orthorhombic FeAg2GeSe4(110) surface (space group Pmn21), outermost layer Fe, subsurface Se by r²SCAN -> outer atoms move out from slab middle (Fe) -0.93 Å
cubic thallium hexachloroplatinate(331) surface (space group Fm-3m), outermost layer 2 Cl (out of TlCl3), subsurface TlCl (out of TlCl3) and Pt by r2SCAN+rVV10 -> outer atoms move out from slab middle (Cl) -0.05 Å
beta-lithium aluminide(100) surface, outermost layer LiAl, subsurface LiAl by r²SCAN -> outer atoms move out from slab middle (Li) 0.39 Å, outer atoms move out from slab middle (Al) -0.04 Å
monoclinic boron disulfide(10-1) surface (space group P21/c), outermost layer S (out of BS), subsurface 2 S, B (out of BS), S, B, B, S and BS by r2SCAN+rVV10 -> outer atoms move out from slab middle (S) 0.04 Å
Ag2Pd(SO4)2 (space group P-1), (010) surface, ending in O over AgSO by r²SCAN -> outer atoms move out from slab middle (O) 0.08 Å
chalcopyrite MgGeSb2(110) surface, outermost layer Sb, subsurface MgGe by r2SCAN+rVV10 -> outer atoms move out from slab middle (Sb) 0.41 Å
tetragonal SiS2 (space group I-42d), (110) surface, ending in S over Si by r²SCAN -> outer atoms move out from slab middle (S) 0.69 Å
antiperovskite IrMn3N(110) surface, outermost layer half a plane of Mn, subsurface MnIrN by r²SCAN -> outer atoms move out from slab middle (Mn) -0.31 Å